[rev-vdW-DF2] Pd3Pt2 (I4/mmm), +1.5% (110) biaxial strain, out-of-plane dimension fixed: calculated band gap = 0.00 eV